Formula  System  Method  Remark  Open-circuit longitudinal sound velocity along the c axis [km s⁻¹]
Ca-substituted wurtzite ZnS (33.3% cation-site substitution)  0 GPa, Zn32Ca16S48 quasirandom supercell, single configuration  DFT-LDA  not checked against measurements  4.83
calcium- and germanium-codoped wurtzite GaN, with 4.17% and 4.17% of cation sites occupied, respectively  0 GPa, Ga44Ca2Ge2N48 quasirandom supercell, single configuration  DFT-LDA  not checked against measurements  7.92
wurtzite ZnS with Cd on 33.3% of the cation sites  stress-free, one quasi-random Zn32Cd16S48 cell  HSE06 hybrid DFT  not checked against measurements  5.33
Fe-substituted wurtzite AlN (25% cation-site substitution)  0 GPa, Al36Fe12N48 quasirandom supercell, single configuration  r2SCAN+rVV10  the gap is narrow, which makes responses unsure; an electronic state is unsure  9.81